Calculated properties

| Crystal | Case | Method | Remark | M$_{tot}$ (spin) for charge state -2 [μ_B] |
|---|---|---|---|---|
| O vacancy with added 2 F near the interface of nitrided SiO2 on the polar faces of 4H-SiC | 0.6 Å into the amorphous SiO2 from interface 2, the C face, (000-1), of 4H-SiC against nitrided SiO2 | HSE | one site in one model; its rebonding leaves an atom further out short of a bond; its depth differs with its charge | 0.00 |